Li2TiWF12 in R-3m (+1.5% biaxial strain in the (0001) plane) was studied in LDA (remark: doubtful), where its electron effective mass equals 7.47 m_e.

HgZnSeTe in P3m1 was studied in WC (remark: doubtful), where its Voigt–Reuss–Hill shear modulus equals 13.29 GPa, its Young's modulus (Voigt–Reuss–Hill average) equals 36.72 GPa, its C11 equals 70.16 GPa, its C12 equals 46.08 GPa, its C13 equals 36.66 GPa and its C33 equals 86.00 GPa.

CaY2Ta2O9 in I4/mmm (external pressure of 4 GPa) was studied in PBEsol, where its hole effective mass (harmonic mean over directions) equals 1.694 m_e.

Within SCAN, CrB-type vanadium monoboride in Cmcm ((001) in-plane biaxial strain of +1.5%, no out-of-plane cell relaxation) is found to have a density of states within about 0.2 eV of the Fermi energy of 0.298 states/eV per atom and an avg. Fermi velocity vF of 3.922 10⁵ m/s.